Calculated properties

Formula & Theory & Polycrystalline shear modulus G [GPa] & Young's modulus of a randomly oriented polycrystal [GPa] & Poisson's ratio (polycrystalline average) & C$_{11}$ [GPa] & C$_{12}$ [GPa] & C$_{13}$ [GPa] & experiment \\
\hline
CsCl-type NiTi & optB88-vdW & 24.4 & 69.8 & 0.430 & 180 & 160 & 160 & Young's modulus = 83 GPa (austenite), Poisson's ratio = 0.33 (austenite), C11 = 180 GPa (B2), C12 = 150 GPa (B2); NiTi (phase not stated): shear modulus = 27 GPa (parent (austenite) phase) \\